First-principles data

TaWSi4 in P6222, #180, spin polarization neglected by DFT (r2SCAN) → formation energy -0.35 eV/atom
tetragonal tungsten trioxide in P4/nmm, #129, spin polarization neglected by DFT (r2SCAN) → formation energy -2.30 eV/atom [experiment: WO3 (yellow, P21/c): formation enthalpy = -840 kJ/mol (298 K)]